DFT results

| formula | system | theory | remark | result |
|---|---|---|---|---|
| gaseous LaCl2(NCO) | name: dichloro(isocyanato)lanthanum | ωB97X-D3(BJ) | - | zero-point vibrational energy 0.396 eV; lowest harmonic vibrational frequency 16 1/cm; highest vibrational frequency in the harmonic approximation 2306 1/cm |
| In-Ga-Zn oxide (amorphous, 4:2:3 metal atomic ratio) | O atom (bonded to 3 In and 1 Zn at 2.12 to 2.26 Å), defect-free, melt-quenched sample 4 | r2SCAN with semicore states | such values missed their lab check; a learned potential made the glass | ¹⁷O C_Q -3.52 MHz |
| gaseous SiCl3(NEt2) | name: trichloro(diethylamino)silane | binary-encounter-Bethe (BEB) theory on Hartree-Fock orbitals with an ωB97M-V threshold | not checked against measurements | total electron impact ionisation cross-section at 70 eV 23.6 Å²; total electron impact ionisation cross-section at 100 eV 23.0 Å²; total electron impact ionisation cross-section at 200 eV 18.1 Å²; total electron impact ionisation cross-section at 500 eV 10.5 Å²; total electron impact ionisation cross-section at 1000 eV 6.37 Å² |
| gas-phase dissociative electron attachment e⁻ + WF5(OiPr) → WF4(OiPr) + F⁻ | - | r2SCAN-D4//ωB97X-D3(BJ) | not checked against measurements | minimum energy thermochemically required for the reaction at 0 K 2.04 eV |
| gas-phase reaction CoCl2(NMe3) → CoCl2 + NMe3 | - | a collision-limit estimate on CCSD(T)//PBE0-D3(BJ) | not checked against measurements | log10(k∞,max/s⁻¹) at 200 °C 1.7; log10(k∞,max/s⁻¹) at 300 °C 4.4; log10(k∞,max/s⁻¹) at 400 °C 6.3 |
| amorphous In-Zn oxide (In:Zn = 2:1) | Zn atom (bonded to 4 O; 3.71 Å from the defect) at interstitial H (charge -1; as a hydroxyl; nearest metals Zn at 2.3 Å, Zn at 2.5 Å, In at 2.7 Å, In at 2.9 Å and In at 2.9 Å) | HSE06 on r2SCAN geometries | such values missed their lab check; a learned potential made the glass; it may ionize in a larger cell; metals trap two of the electrons, and in HSE06 such forms are almost never as stable as charge +1; includes a lasting rearrangement of the glass; the sign means little, as η is near 1 | ⁶⁷Zn quadrupole coupling C_Q (eQV_zz/h) -22.3 MHz |
| Hf in place of one Si atom 1.4 Å below the Si-terminated NiSi2(111) surface | - | BEEF-vdW on rescaled rev-vdW-DF2 geometries | the same calculation in rev-vdW-DF2 missed its lab check on pure metals | substitutional energy of Hf at the Si site (μ_Hf and μ_Si from the pure solids) 0.65 eV; E_segr from a like site at 4.6 Å depth to this site (negative if exothermic) 0.56 eV |
| monoclinic hafnium oxide | substitutional As impurity at the O site (AsO), O_3c site, off-site As, defect charge -1, N_def = 1×10²⁰ cm⁻³, scattering by carriers omitted, directional average | HSE06 (partly with r2SCAN force constants) + T-matrix and Boltzmann transport | the same calculation in r2SCAN missed its lab check on dopants that give free carriers; the defect's scattering is probably a little low; the host's anharmonic force constants fit less well than usual | κ_lat at 300 K with boundary scattering (L = 20 nm) 4.30 W/m·K; κ_lat at 300 K with boundary scattering (L = 100 nm) 6.11 W/m·K; κ_lat at 300 K with boundary scattering (L = 1000 nm) 8.27 W/m·K |
| amorphous Si3N4 with surface densities of 4.3 NH2 and 4.3 NH per nm² | reaction N-H* + Hf(MeCp)2Me2 → N-Hf(MeCp)Me2* + MeCpH (Hf(MeCp)2Me2 = dimethylbis(methylcyclopentadienyl)hafnium), lateral cell area 2.33 nm², under 10 Pa of gas | transition-state theory on r2SCAN+rVV10 | this method missed its lab check on sticking probabilities; its edge-sharing tetrahedra may be unusually reactive; one patch of a glass that a learned potential made; the slab has a lower form; with estimated vibrations | log₁₀ of the net reaction rate per surface site (s⁻¹) at 150 °C, side reactions ignored -15.4; log₁₀ of the net reaction rate per surface site (s⁻¹) at 250 °C, side reactions ignored -13.1; log₁₀ of the net reaction rate per surface site (s⁻¹) at 350 °C, side reactions ignored -11.5; log₁₀ of the net reaction rate per surface site (s⁻¹) at 450 °C, side reactions ignored -10.3 |
| O vacancy near the interface of m-ZrO2(001) on a-SiO2 | 0.7 Å into the monoclinic ZrO2 from interface 1, total charge +1, reaction: H in the O vacancy → the vacancy + H on a nearby anion | r2SCAN | one path at one site in one model; not checked against measurements | reaction energy 2.66 eV |
| a-GaZnO (Ga:Zn = 2:1) | Ga atom (neighbours O at 1.87, 1.90, 1.94 and 2.08 Å; H at 1.69 Å; nearest metal Ga at 2.85 Å; 1.69 Å from the defect) at interstitial H (charge -1; as H on metal; nearest metals Ga at 1.7 Å, Ga at 1.8 Å, Ga at 3.2 Å, Ga at 3.3 Å and Ga at 3.6 Å) | HSE06 on r2SCAN geometries | such values missed their lab check; a learned potential made the glass; usually not the lowest form at this charge; includes a lasting rearrangement of the glass | ⁷¹Ga C_Q -11.7 MHz; electric field gradient asymmetry parameter 0.70 |
| amorphous Al2O3 surface bearing 7.2 OH groups per nm² | MoCl5 adsorbed on a full inhibitor layer of phenol (bound by phenol + OH* → C6H5O* + H2O; 3.6 per nm²), less one molecule per cell,, lateral cell area 1.11 nm², under 10 Pa of gas | transition-state theory on rev-vdW-DF2//r2SCAN+rVV10 | not checked against measurements; one patch of a glass that a learned potential made; the slab has a lower form; with estimated vibrations | lg θ_eq for molecular adsorption at 400 °C, with no reactions considered -5.2 |
| 5-layer stack of BN in Ab Ba Cb Bc Cb stacking | registry given bottom first, anions in caps | optB86b-vdW | not checked against measurements | calculated band gap E_g 4.2 eV |
| amorphous SiO2 with 4.1 OH per nm² | reaction O-[C3H9Si]* + HfCpCl3 → O-Hf(C5H5)Cl2* + [C3H9Si]Cl (HfCpCl3 = trichloro(cyclopentadienyl)hafnium) at a full inhibitor layer of (dimethylamino)trimethylsilane (bound by SiMe3(NMe2) + H* → SiC3H9* + C2H7N; 2.8 per nm²), 1.45 nm² cell | optB88-vdW//r2SCAN+rVV10 | not checked against measurements; one patch of a glass that a learned potential made; the slab has a lower form | transition-state level, with the zero of energy at the separated reactants 1.17 eV; E_TS − E_IS, with the adsorbed state as initial state (IS) 1.93 eV; reaction energy from the separated reactants to the adsorbed products -0.05 eV; net reaction energy with reactants and products at infinite separation 0.28 eV |
| second transition state in the aqueous cleavage of the Si-H bond of Si(SiH3)3-H (a cluster model of silicon) by water (helped by NH3) | 3 further explicit waters, etchant at 1 mol/L, associative path; at this point: Si-H breaks and 2 H transfers | ωB97M-V/SMD//B3LYP-D4 | - | Si–H(leaving group) Wiberg bond index 0.16; charge of the central Si in Knizia's intrinsic atomic orbital scheme 0.47 e; IAO charge q(H) of the leaving atom -0.29 e |
| N(Si)2 dangling-bond defect near the Si(001)/Si2N2O interface | 4.6 Å into the amorphous Si2N2O from interface 1, total charge 0, reaction: N-H + H′2 → N-H′ + HH′ | r2SCAN + harmonic transition-state theory | one path at one site in one model; more than one step, with one saddle converged; only H's modes are counted; no tunnelling; not checked against measurements | hydrogen-to-deuterium isotope effect on the forward reaction rate at 125 °C 4.4; hydrogen-to-deuterium isotope effect on the forward reaction rate at 400 °C 3.1; KIE (k_H/k_D) of the reverse reaction at 125 °C 4.4; KIE (k_H/k_D) of the reverse reaction at 400 °C 3.1 |